First-principles data

otherwise H-terminated Si(110), gain peak (mostly the Si-H stretch of SiH bonded to three Si) in the infrared difference spectrum (after less before, reacting groups only, field normal to the surface, 20 cm-1 line width) of the step SiH2Cl2(g) → SiH2Cl* + Cl* (at two bonded surface atoms (bare Si and bare Ge)), 1.3 nm² per periodic cell; r2SCAN+rVV10 (remark: the product may have lower forms); harmonic frequency: 2183 cm^-1
a-In–Ga–Zn–O with cation ratio In:Ga:Zn = 10:1:1, In atom (bonded to 4 O; to 5 O without the defect; 2.14 Å from the defect) at an O vacancy (charge +2; the missing O was bonded to 4 In; nearest metals In at 2.1 Å, In at 2.4 Å, In at 2.4 Å, In at 2.7 Å and In at 3.6 Å); r2SCAN (remark: not checked against measurements; a learned potential made the glass; without the cell's charged background, about 0.2 eV higher per unit of positive charge; with the core hole its sign may differ); initial-state In 1s core-level shift (CLS) from the mean In binding energy in the defect-free film: 0.81 eV; initial-state In 1s core-level shift (CLS) from the same atom's binding energy in the pristine structure: 0.57 eV
reaction Al(CH₃)BrCl* → AlBrCl* + CH₃* on Al-terminated D0₂₃-ZrAl₃(110); optB88-vdW//rev-vdW-DF2 (remark: the same calculation in rev-vdW-DF2 missed its lab check); energy barrier for the surface reaction from the adsorbed initial state: 0.35 eV; TS energy vs. gas-phase reactant: -1.62 eV
gaseous carbon tetrafluoride (CF4), F atom (bonded to C; one of 4 alike), molecule in isolation; CCSD(T) with a fixed core hole on r2SCAN+rVV10 geometries; F 1s XPS chemical shift referenced to the F atom bonded to H in the free HF molecule: 1.21 eV
Ti5Si3 [P63/mcm], interstitial Sb; r2SCAN (remark: not checked against measurements; it pushes an atom of Si off its site); solution energy of Sb relative to bulk Sb: 0.60 eV
N(CH₃)₄⁺-assisted Si–N cleavage by aqueous OH⁻ in the Si(CH₂SiH₃)(OH)₂-NHSiH₃ model of SiCN, reactants plus 3 explicit H2O, preformed etchant complex conc. 1 M, associative mechanism; ωB97M-V/SMD//B3LYP-D4 (remark: this method missed its lab check); free energy of the pre-reaction complex with respect to the isolated reactants at 25 °C: -14.9 kJ/mol; Gibbs free energy of the first transition state (Si-O bond formation) relative to the separated reactants at 25 °C: 43.9 kJ/mol; ΔG(INT1, adduct) at 25 °C relative to separated reactants: 17.9 kJ/mol; TS2 free energy referenced to the free reactants (H-transfer step, T = 25 °C): 52.4 kJ/mol; ΔG of the second intermediate vs. separated reactants (adduct, 25 °C): 45.5 kJ/mol; ΔG(TS3, Si–N cleavage) vs. separated reactants at 25 °C: 47.5 kJ/mol
O vacancy near the interface of amorphous Al₂O₃ on cubic bixbyite In₂O₃(001), 0.1 Å into the bixbyite In2O3 from interface 2, at a site bonded to 1 Al + 2 In; HSE06 (remark: one site in one model); net magnetic moment (spin only) in charge state +2: 0.00 Bohr magnetons; min. Al-In distance across vacancy (charge state +2): 3.73 angstrom
ZrO₂ in the polar orthorhombic Pca2_1 phase, biaxial strain -2% in the (101) film plane, domain-wall-free switching through Pbcm with oxygen anions penetrating the cation planes; r2SCAN (remark: not checked against measurements); polarisation switching barrier: 121.1 meV per formula unit; ½ΔP on switching, c-axis component: 65.7 μC/cm2